{"formula": "La2Mn3Sb3O14", "sg": "C2/m", "xc": "r2SCAN+U", "electron occupation of the 5d subshell per lanthanum atom": 1.1, "occupied La 5d band center relative to the valence band maximum [eV]": -3.99, "electron occupation of the 4f subshell per lanthanum atom": 0.2, "occupied La 4f band center relative to the valence band maximum [eV]": -2.81, "electron occupation of the 3d subshell per manganese atom": 5.0, "occupied Mn 3d band center relative to the valence band maximum [eV]": -3.23}
{"formula": "C16H12N2O4S", "sg": "P-1", "xc": "r2SCAN+rVV10", "electron occupation of the 2p subshell per nitrogen atom": 3.5, "occupied N 2p band center relative to the valence band maximum [eV]": -6.51, "electron occupation of the 3p subshell per sulfur atom": 3.7, "occupied S 3p band center relative to the valence band maximum [eV]": -3.35}
{"formula": "Cs2SnIBrCl2", "sg": "I4mm", "xc": "r2SCAN+rVV10", "electron occupation of the 5p subshell per cesium atom": 6.0, "occupied Cs 5p band center relative to the valence band maximum [eV]": -8.60, "electron occupation of the 5s subshell per tin atom": 1.9, "occupied Sn 5s band center relative to the valence band maximum [eV]": -5.67, "electron occupation of the 5p subshell per tin atom": 1.5, "electron occupation of the 5p subshell per iodine atom": 5.6}
{"formula": "K2CdTl3", "sg": "Cm", "xc": "r²SCAN", "electron occupation of the 3p subshell per potassium atom": 6.0, "occupied K 3p band centre relative to EF [eV]": -15.30, "electron occupation of the 4d subshell per cadmium atom": 10, "occupied Cd 4d band centre relative to EF [eV]": -9.14, "electron occupation of the 6s subshell per thallium atom": 1.6, "occupied Tl 6s band centre relative to EF [eV]": -6.38}
{"formula": "cubic Laves phase ZrCo2", "xc": "r²SCAN", "electron occupation of the 4d subshell per zirconium atom": 3.2, "occupied Zr 4d band centre relative to EF [eV]": -2.64, "electron occupation of the 3d subshell per cobalt atom": 7.8, "occupied Co 3d band centre relative to EF [eV]": -2.52}
{"formula": "NaBiWTeO8", "sg": "I-4", "xc": "r²SCAN", "electron occupation of the 5s subshell per tellurium atom": 0.7, "occupied Te 5s band center relative to the valence band maximum [eV]": -8.73, "electron occupation of the 5p subshell per tellurium atom": 1.3, "occupied Te 5p band center relative to the valence band maximum [eV]": -4.73, "electron occupation of the 2p subshell per oxygen atom": 4.9, "occupied O 2p band center relative to the valence band maximum [eV]": -2.26}
{"formula": "Pd5Cu7", "sg": "C2/m", "xc": "r²SCAN", "electron occupation of the 4d subshell per palladium atom": 9.5, "occupied Pd 4d band centre relative to EF [eV]": -2.72, "electron occupation of the 3d subshell per copper atom": 9.8, "occupied Cu 3d band centre relative to EF [eV]": -2.40}
{"formula": "C12H22N4O2", "sg": "Fdd2", "xc": "r2SCAN+rVV10", "electron occupation of the 2p subshell per nitrogen atom": 3.4, "occupied N 2p band center relative to the valence band maximum [eV]": -4.87}
{"formula": "Yb2Ru3Ga10", "sg": "P4/mbm", "xc": "r²SCAN", "electron occupation of the 5d subshell per ytterbium atom": 2.3, "occupied Yb 5d band centre relative to EF [eV]": -3.30, "electron occupation of the 4f subshell per ytterbium atom": 13.6, "occupied Yb 4f band centre relative to EF [eV]": -0.65, "electron occupation of the 4d subshell per ruthenium atom": 7.4, "occupied Ru 4d band centre relative to EF [eV]": -2.13}
{"formula": "Y8Al", "sg": "I4/mmm", "xc": "r²SCAN", "electron occupation of the 4d subshell per yttrium atom": 2.0, "occupied Y 4d band centre relative to EF [eV]": -0.98, "electron occupation of the 3p subshell per aluminum atom": 2.5, "occupied Al 3p band centre relative to EF [eV]": -1.51}
{"formula": "CsK2Sn2Br7", "sg": "Imm2", "xc": "r2SCAN+rVV10", "electron occupation of the 5p subshell per tin atom": 1.5, "electron occupation of the 4p subshell per bromine atom": 5.5, "occupied Br 4p band center relative to the valence band maximum [eV]": -2.36}
{"formula": "WMo2Te2Se2S2", "sg": "P3m1", "xc": "r2SCAN+rVV10", "electron occupation of the 5p subshell per tellurium atom": 4.0, "occupied Te 5p band center relative to the valence band maximum [eV]": -3.41, "electron occupation of the 4p subshell per selenium atom": 4.2, "occupied Se 4p band center relative to the valence band maximum [eV]": -3.92, "electron occupation of the 3p subshell per sulfur atom": 4.3, "occupied S 3p band center relative to the valence band maximum [eV]": -4.71}
{"formula": "RbLiUCl5", "sg": "C2/c", "xc": "r2SCAN+U", "electron occupation of the 4p subshell per rubidium atom": 6.0, "occupied Rb 4p band center relative to the valence band maximum [eV]": -11.39, "electron occupation of the 6d subshell per uranium atom": 1.6, "electron occupation of the 5f subshell per uranium atom": 3.2, "occupied U 5f band center relative to the valence band maximum [eV]": -0.15, "electron occupation of the 3p subshell per chlorine atom": 5.5}
{"formula": "NaTlCeCl6", "sg": "P-31c", "xc": "r2SCAN+rVV10", "electron occupation of the 6s subshell per thallium atom": 1.9, "occupied Tl 6s band center relative to the valence band maximum [eV]": -2.77, "electron occupation of the 6p subshell per thallium atom": 0.7, "electron occupation of the 5d subshell per cerium atom": 2.0, "electron occupation of the 4f subshell per cerium atom": 1.0, "occupied Ce 4f band center relative to the valence band maximum [eV]": -1.52}
{"formula": "Au2InSn2", "sg": "P21/m", "xc": "r²SCAN", "electron occupation of the 5d subshell per gold atom": 9.6, "occupied Au 5d band centre relative to EF [eV]": -5.14, "electron occupation of the 5s subshell per indium atom": 1.4, "occupied In 5s band centre relative to EF [eV]": -5.18, "electron occupation of the 5p subshell per indium atom": 2.0, "occupied In 5p band centre relative to EF [eV]": -3.76}
{"formula": "Nb2Pd4Au3", "sg": "C2/m", "xc": "r²SCAN", "electron occupation of the 4d subshell per niobium atom": 4.1, "occupied Nb 4d band centre relative to EF [eV]": -2.99, "electron occupation of the 4d subshell per palladium atom": 9.2, "occupied Pd 4d band centre relative to EF [eV]": -3.39, "electron occupation of the 5d subshell per gold atom": 9.6, "occupied Au 5d band centre relative to EF [eV]": -5.16}